DFT results

At the HSE06 on r²SCAN geometries level, an O atom (bonded to 1 In, 1 Ga and 2 Zn; 3.16 Å from the defect) at an O vacancy (charge 0; the missing O was bonded to 1 Ga and 3 Zn; nearest metals Ga at 1.6 Å, Zn at 1.8 Å, Zn at 1.8 Å, Zn at 3.1 Å and Ga at 3.4 Å) in non-crystalline InGaZnO₄ formed by cooling at 3 kelvin per picosecond (remark: such values missed their lab check; a learned potential made the glass) shows a ¹⁷O C_Q of 2.80 MHz.